First-principles data

compound	space group	method	result
RuPd3SiGe3	Pm	DFT-r2SCAN	mean distance from Ge to its 8 nearest neighbours 2.629 Å; mean distance from Si to its 8 nearest neighbours 2.602 Å
Ru4NiGe5	C2/m	DFT-r2SCAN	mean distance from Ge to its 8 nearest neighbours 2.599 Å